First-principles data

r2SCAN-D4//ωB97X-D3(BJ) predicts that the gas-phase oxidative addition WCp2 + HCl → WHCp2Cl (remark: the same calculation in ωB97M-V missed its lab check on transition metals' reaction enthalpies; strong spin-orbit coupling is left out) has a H(products) − H(reactants) at 298 K of -224.0 kJ mol⁻¹.